Simulation summary

With optB88-vdW, we obtain for the (11-20) surface of La2Pt2SbP in P3m1 (8.8 Å film) an electron affinity χ of 3.90 eV.
With HSE06, we obtain for the (001) surface of Ruddlesden-Popper Cd2Rb3Cl7 (13.1 Å slab) an electron affinity χ of 2.98 eV.
With MS-B86bl, we obtain for the (11-20) surface of calcium bismuth antimonide (Ca2BiSb) in R3m, No. 160 (9.8 Å slab) an electron affinity χ of 3.61 eV.
With SCAN, we obtain for the (100) surface of lithium gold sulfide (LiAuS2) in C2/m, No. 12 (13.4 Å slab) an electron affinity χ of 5.41 eV.
With GGA-PBEsol, we obtain for the (010) surface of Bi2S2Se in Immm, No. 71 (11.1 Å slab) an electron affinity χ of 4.19 eV.
With optB86b-vdW, we obtain for the (100) surface of CuIrS2 in C2/m (11.7 Å film) an electron affinity χ of 3.89 eV.
Calculations on the (010) surface of AlIn2As2Sb in Cm, No. 8 (8.6 Å slab) with TASK yield an electron affinity χ of 3.23 eV.
With LDA, we obtain for a sheet of TiHf3S5Se3 in Cm, No. 8 (2-layer-thick film) an electron affinity χ of 5.70 eV.
With vdW-DF3-opt2, we obtain for the (110) surface of lithium gallium oxide (LiGaO2) in I-42d, No. 122 (9.5 Å slab) an electron affinity χ of 3.83 eV.
With optB88-vdW, we obtain for the (110) surface of potassium indium selenide (KInSe) in Cmcm, No. 63 (11.8 Å slab) an electron affinity χ of 3.81 eV.
With HSE06+D3, we obtain for a sheet of Sr2SeBr2 in R-3m (3 layers) an electron affinity χ of 2.92 eV.
With MS-PBEl, we obtain for the (100) surface of francium sodium hydride (FrNaH2) in P4/nmm, No. 129 (13.5 Å slab) an electron affinity χ of 0.66 eV.
Calculations on a sheet of WSTe in Pmma (2 layers) with TASK yield an electron affinity χ of 3.41 eV.
With r2SCAN+D4, we obtain for the (11-20) surface of Tl3OAt in P6_3/mmc, No. 194 (10.8 Å slab) an electron affinity χ of 3.16 eV.
Calculations on the (11-20) surface of BaSrZn2SiSn in P3m1, No. 156 (8.9 Å slab) with r²SCAN yield an electron affinity χ of 2.98 eV.
With HSE12s, we obtain for the (11-20) surface of molybdenum zinc indium fluoride (MoZnInF6) in P312, No. 149 (11.0 Å slab) an electron affinity χ of 2.94 eV.
Calculations on the (100) surface of inverse perovskite Sr3GeO in Pnma, No. 62 (3.5 Å slab) with HISS+SOC yield an electron affinity χ of 2.24 eV.
Calculations on the (100) surface of beryllium zinc telluride (BeZn3Te4) in I-42m, No. 121 (8.9 Å slab) with HISS yield an electron affinity χ of 4.33 eV.
Calculations on the (100) surface of calcium silver tin sulfide (CaAg2SnS4) in I-42m, No. 121 (9.2 Å slab) with r²SCAN yield an electron affinity χ of 3.90 eV.
With r2SCAN+rVV10, we obtain for a sheet of InGaSeTe in P63mc (2 layers) (remark: doubtful) an electron affinity χ of 4.49 eV.
Calculations on the (010) surface of strontium zinc oxide (SrZnO2) in Pnma, No. 62 (8.3 Å slab) with r²SCAN yield an electron affinity χ of 2.27 eV.
With GGA-PBEsol, we obtain for the (100) surface of GaAl2PAs2 in Immm (3.6 Å film) an electron affinity χ of 4.67 eV.
With r2SCAN+rVV10, we obtain for a sheet of VSe2 an electron affinity χ of 5.32 eV.
With r2SCAN+D4, we obtain for the (11-20) surface of gold copper gallium oxide (AuCuGa2O4) in P-6m2, No. 187 (6.0 Å slab) an electron affinity χ of 4.16 eV.